{"compound": "thortveitite-type Cd2As2O7", "space_group": "C2/m", "method": "r²SCANh", "computed min. direct gap [eV]": 3.99, "computed band gap including spin-orbit coupling [eV]": 3.51, "ρ [g/cm³]": 5.38, "energy relative to the most stable decomposition products [meV per atom]": -4}
{"compound": "hexagonal niobium diboride", "method": "r²SCAN, for the best-conducting or the mean polarisation", "remark": "above a zero of ε1 at 3.42 eV that is too damped to count", "energy of the first plasmon for the polarisation of highest conductivity or averaged over polarisations [eV]": 23.51}
{"compound": "tetragonal ordered Mg0.4Hg0.2Zn0.4Se", "space_group": "I-4m2", "method": "r²SCAN", "computed band gap [eV]": 1.4}
{"compound": "orthorhombic Br8GaTa(111) slab", "space_group": "Cmcm", "method": "r²SCAN", "E_surf [J/m2]": 0.0}